DFT results

The (21-30) facet of ZrO₂ (zirconia) (P6₃/mmc) was studied in r2SCAN (remark: perhaps lowered by a distortion), where its surface energy γ equals 0.7 J/m2. When ZrO2 (monoclinic, P21/c) is measured, the mean surface energy is 1.9 J/m² (surface enthalpy, derived from experimental data). Fe₃Ni₂₄Si₅(110) surface (Pm-3m) was studied in r2SCAN, where its surface energy γ equals 2.5 J/m2.